Compound; Case; Theory; Remark; Barrier for the same area of wall without the defect [eV]
Y replacing a host Hf atom at the head-to-tail 90° domain wall lying in the (011) plane of orthorhombic Hf0.5Zr0.5O2 (Pca2_1, No. 29); a twin that exchanges b and c, by the operation (a,c,b), cations ordered in planes that alternate along a, charge -1, defect at (0, 0, 0) of the non-polar parent's cell, one defect per 75 Å² of wall, wall moving with oxygen staying in its cation tetrahedron; r2SCAN on r2SCAN+rVV10 geometries; not checked against measurements; 0.054
Al in place of Hf paired with a vacancy of O at the 180° domain wall on (100) in polar orthorhombic (Pca21) Hf0.5Zr0.5O2; with the tetragonal pattern reversed and the polar layers in register, cations ordered in planes that alternate along c, charge +1, defect at (0, 0, 0) and (-0.25, -0.25, 0.25) of the non-polar parent's cell, 3-fold O site, one defect per 51 Å² of wall, wall moving with oxygen crossing the cation plane; PBEsol on r2SCAN+rVV10 geometries; not checked against measurements; 0.116
Y in place of Hf at the 180° domain wall on (010) in polar orthorhombic (Pca21) HfO2; with the tetragonal pattern reversed and the polar layers in register, which is locally Pbca, at +1% biaxial strain across the polar axis, charge -1, defect at (0, 0, 0) of the non-polar parent's cell, one defect per 53 Å² of wall, wall moving with oxygen crossing the cation plane; r2SCAN+rVV10; not checked against measurements; 0.860